Crystal	Space group	Theory	Remark	Mixing enthalpy with respect to Pm-3m AgF and Pm-3m LiF [meV/atom]
LiAgF<sub>2</sub>	P4/mmm	revPBE+D3(BJ)	doubtful: it includes the strain energy of another functional's geometry	158.1